N$_{2}$H$_{4}$Se$_{4}$Br$_{4}$ [P-1, no. 2] / r²SCAN / mass per unit volume: 3.42 g cm⁻³ / energy above the lowest-energy combination of other phases: 174 meV per atom / cohesive energy per atom: 2.57 eV atom⁻¹
TaHfGe [I4/mmm, no. 139] / GGA-PBE / E$_{form}$: -0.6 eV atom⁻¹